DFT results

| formula | system | method | remark | shift of the vacuum level by the adsorbate (relative to the adsorbate-free surface) [eV] |
|---|---|---|---|---|
| SiO2 (amorphous, 4.1 surface OH per nm²) | intact adsorbed CF3COOH, coverage 0.69 per nm² | r2SCAN on r2SCAN+rVV10 geometries | one small patch, and a learned potential made the glass; the surface is metastable, as it has a lower form | 0.04 |